Computed values

diffusion of the pair of substitutional Al and a vacancy on Ta sites along the (10-11) twin boundary in WC-type TaN was studied in PBEsol (remark: not checked against measurements; not relaxed in its magnetic state), where its excess migration barrier over bulk for the easiest direction equals -0.63 eV and its migration barrier in the easiest direction minus the bulk's, plus the segregation energy equals -2.37 eV.
Within rev-vdW-DF2, diffusion of the Co vacancy along the coincidence interface of B20 CoSi(001) with two sheets of graphene (matched at 4:15 surface cells, rotated by 15°, graphene strained by 0.8% and -3%) (remark: the same calculation in r2SCAN missed its lab check; an idealized interface; not relaxed in its magnetic state; the saddle's electronic state is unsure; the interface was relaxed in a higher electronic state) is found to have an excess migration barrier over bulk for the easiest direction of -1.31 eV and a migration barrier in the easiest direction minus the bulk's, plus the segregation energy of -1.85 eV.
Within r²SCAN, diffusion of the pair of substitutional Mo and a vacancy on Al sites along the Σ3 (111)[1-10] symmetric tilt grain boundary in CsCl-type IrAl (remark: not checked against measurements; not relaxed in its magnetic state) is found to have an excess migration barrier over bulk for the easiest direction of -1.62 eV and a migration barrier in the easiest direction minus the bulk's, plus the segregation energy of -2.40 eV.